DFT results

| Compound | Space group | System | Method | Result | observed |
|---|---|---|---|---|---|
| tetragonal CuGa2AsTe2(116) surface | I-4m2 | - | r²SCAN+rVV10 | surface energy σ 0.59 J m⁻² | - |
| tetragonal K2HgO2 | I4/mmm | - | the study of doping limits (r²SCAN, against HSE06's band edges) | p-type Fermi level limit above Ev -0.21 eV; CBM energy minus n-type Fermi-level pinning energy -0.57 eV | - |
| PbSnP4N8 | Pc | - | r²SCAN+rVV10 | mass per unit volume 5.16 g/cm^3; signed distance to the hull of all other phases (positive above) 2 meV atom⁻¹ | - |
| orthorhombic La6Zn2O6Te2Se3 | Imm2 | - | evGW0 from r²SCAN | evGW0 direct band gap 3.36 eV | - |
| Ca4SmAsS4 | I4/m | - | r2SCAN | cell volume per atom 23.9 Å^3/atom | - |
| Pa3As4 | I-43d | (100) surface | r2SCAN | surface energy σ 1.16 J m⁻² | - |
| orthorhombic MnCo2Ir6 | Cmcm | - | r2SCAN | computed band gap 0.00 eV | - |
| TaW6N8 | P63/mmc | - | r2SCAN | formation energy from the elements -0.50 eV/atom | - |
| orthorhombic BaCuGa | Pnma | - | r2SCAN | net spin moment 0.00 Bohr magnetons per atom | - |
| monoclinic CuP15 | P21/c | - | derived from HSE06, and from the study of doping limits (r²SCAN, against HSE06's band edges) | width of the Fermi-level window between the doping limits 0.88 eV | - |
| CsCl-type ScCo | - | - | r²SCAN, from the Fermi surface | average Drude plasma frequency 3.52 eV | - |
| Zn7Sn(SH)8Cl8 | P1 | - | derived from HSE06, and from the study of self-trapping (r²SCAN, with the carrier's self-interaction removed), with any spin-orbit correction | computed conduction band minimum relative to the small hole polaron level, with any spin-orbit correction to Eg 1.95 eV | - |
| rhombohedral Mg11GeSe8S4 | R-3m | - | r2SCAN | shear elastic modulus 43 GPa; E-modulus 106 GPa | - |
| InGa2AlO6 | P21/m | - | HSE06 | computed min. direct gap 4.24 eV | - |
| Chevrel-phase ThMo6S8 | - | - | r2SCAN | net spin moment 0.00 Bohr magnetons per atom | - |
| TaNb2N3 | P-6m2 | - | PBEsol | mass per unit volume 10.62 g/cm^3; signed distance to the hull of all other phases (positive above) 4 meV atom⁻¹; electronic density of states at the Fermi level N(EF) 0.09 per eV per atom | - |
| Ba2Sc2O5 | P4/mmm | - | PBEsol | bulk modulus 117 GPa | - |
| orthorhombic BaCdHfTe4 | Ama2 | start: r²SCAN | GW (G0W0 from r²SCAN) | computed band gap 3.12 eV | - |
| Ti2CBi | R-3m | - | HSE06 | computed band gap 0.00 eV | - |
| tetragonal ordered In0.5Al0.5P | I-42d | - | r²SCAN+rVV10 | cell volume per atom 22.7 Å^3/atom | - |
| davemaoite (monocalcium silicate) | Pm-3m | - | r2SCAN | mass per unit volume 4.24 g/cm^3; signed distance to the hull of all other phases (positive above) 195 meV atom⁻¹; E_coh 6.14 eV/atom | density = 4.25 g/cm³ (perovskite) |
| tetragonal Ba4As2Se | I-42d | - | r²SCANh | cell volume per atom 35.4 Å^3/atom | - |
| triclinic WTe2SO12 | P-1 | - | r²SCAN+D4 | mass per unit volume 5.61 g/cm^3; signed distance to the hull of all other phases (positive above) 39 meV atom⁻¹ | - |
| triclinic Li2Mo3Se4 | P-1 | - | HSE06 | computed min. direct gap 2.07 eV; computed fundamental gap including spin–orbit effects 1.92 eV | - |
| monoclinic Ca3Mg5F16 | P2/c | - | r²SCAN+rVV10 | shear elastic modulus 44 GPa; E-modulus 113 GPa | - |
| orthorhombic Pt2RhGe | Cmcm | - | r2SCAN | cell volume per atom 15.8 Å^3/atom | - |
| Ba6AgS5 | P-3m1 | (01-13) surface | PBEsol | WF 2.32 eV | - |
| monoclinic BiRh2Te3(001) surface | P21 | - | RPBE | E_ads(C) from RPBE 4.32 eV; ΔE_CH3* (RPBE) 1.03 eV; RPBE-calculated ΔE_ads(C) − ΔE_ads(CH3) 3.29 eV | - |
| cubic Cs2SiI6(211) surface | Fm-3m | - | r2SCAN | surface energy σ 0.10 J m⁻² | - |
| Pt7Al | Fm-3m | (111) surface | r2SCAN | surface energy σ 1.64 J m⁻² | - |
| orthorhombic stannic pyrophosphate | P212121 | - | r²SCAN+rVV10 | mass per unit volume 3.59 g/cm^3; signed distance to the hull of all other phases (positive above) 47 meV atom⁻¹; E_coh 5.28 eV/atom | - |
| triclinic Li2Al2W3TeO16 | P1 | - | r2SCAN | bulk modulus 136 GPa | - |